DFT results

[RPBE + transition-state theory with a kT/h prefactor] a Si dangling bond (backed by three C) near the interface of SiO2 on the polar faces of 4H-SiC, 0.8 Å into the 4H-SiC from interface 1, the Si face, (0001), of 4H-SiC against SiO2, total charge 0, reaction: among the atoms of Si-H + H2S, a step that breaks Si-H and S-H and forms Si-H, Si-S and O-H (remark: one path at one site in one model; a more direct path may be much lower; not checked against measurements): log₁₀ of the forward reaction rate (s⁻¹) including zero-point energy at 125 °C = -1.7, log₁₀ of the forward reaction rate (s⁻¹) including zero-point energy at 400 °C = 4.5, decadic logarithm of the ZPVE-corrected rate constant of the reverse reaction in s⁻¹ at 125 °C = 8.6, decadic logarithm of the ZPVE-corrected rate constant of the reverse reaction in s⁻¹ at 400 °C = 10.6